Within harmonic transition-state theory on RPBE//rev-vdW-DF2, CCC* → C2* + C* on Al/Co-terminated CoAl(110) (remark: the program warned about an electronic state) is found to have a log10 of the forward rate constant in s⁻¹ at 200 °C of -2.2, a log10 of the forward rate constant in s⁻¹ at 300 °C of 0.4, a log10 of the forward rate constant in s⁻¹ at 400 °C of 2.2 and a log10 of the backward rate constant in site⁻¹ s⁻¹ at 300 °C and unit coverages of 2.4.
Within harmonic transition-state theory on r2SCAN+rVV10//rev-vdW-DF2, Al(CH3CH(CH2)CH3)(acac)* → Al(acac)* + CH3CH(CH2)CH3* on the Al/Sc-terminated Al3Sc(111) surface (acac: acetylacetonate) (remark: the same calculation in rev-vdW-DF2 missed its lab check on barriers) is found to have a log10 of the forward rate constant in s⁻¹ at 200 °C of 1.3, a log10 of the forward rate constant in s⁻¹ at 300 °C of 3.5, a log10 of the forward rate constant in s⁻¹ at 400 °C of 5.0 and a log10 of the backward rate constant in site⁻¹ s⁻¹ at 300 °C and unit coverages of 6.9.
Within harmonic transition-state theory on rev-vdW-DF2, CCH2CH2C* + O* → CCH2CHC* + OH* on Ir(211) (remark: this method missed its lab check on barriers) is found to have a lg(kf/s⁻¹) at 200 °C, site-normalised, unit coverages of 0.5, a lg(kf/s⁻¹) at 300 °C, site-normalised, unit coverages of 2.7, a lg(kf/s⁻¹) at 400 °C, site-normalised, unit coverages of 4.3 and a log10 of the backward rate constant in site⁻¹ s⁻¹ at 300 °C and unit coverages of 4.2.
Within harmonic transition-state theory on rev-vdW-DF2, cyclo[CH(SiI)CHCHCHCH]* ⟶ cyclo[CH(Si)CHCHCHCH]* + I* on NiSi2(111) with Si termination (remark: this method missed its lab check on barriers) is found to have a log10 of the forward rate constant in s⁻¹ at 200 °C of 10.8, a log10 of the forward rate constant in s⁻¹ at 300 °C of 11.0, a log10 of the forward rate constant in s⁻¹ at 400 °C of 11.2 and a log10 of the backward rate constant in site⁻¹ s⁻¹ at 300 °C and unit coverages of 10.9.